Calculated properties

We ran r2SCAN+rVV10 on a single Ti adatom on bare C54-TiSi2(001) (remark: the adatom is metastable, as it's lower once it enters or rearranges the surface; the thin slab distorts; the surface is metastable, as it has a lower form) and found that its nearest Si neighbor distance at the minimum-energy binding site is 2.55 Å, its Δz from the clean surface's topmost atom, at the most stable binding site is 0.84 Å, its Bader charge at the most stable site is 0.95 e and its absolute Hirshfeld spin moment of the adatom at its most stable site is 0.60 μ_B. When a lone Nb adatom on pristine Si(100) (asymmetric dimers, p(2×2) periodicity) is calculated with r2SCAN+rVV10, the nearest Si neighbor distance at the minimum-energy binding site is 2.45 Å, the Δz from the clean surface's topmost atom, at the most stable binding site is 0.40 Å, the Bader charge at the most stable site is 0.90 e and the absolute Hirshfeld spin moment of the adatom at its most stable site is 0.80 μ_B. When a single gallium adatom on the bare NiSi(010) surface indexed in the Pnma setting with b as the smallest lattice parameter is calculated with r2SCAN+rVV10 (remark: probably depends on the cell's size; the thin slab distorts; the surface is metastable, as it has a lower form), the dTS(ad–Si), shortest, lowest-barrier hop is 2.37 Å, the hTS of the easiest hop (zero at the clean surface's outermost atom) is 1.40 Å, the Bader charge in the transition state (TS) of the easiest hop is 0.21 e and the adatom spin moment magnitude (Hirshfeld) at the lowest-barrier hopping saddle point is 0.00 μ_B.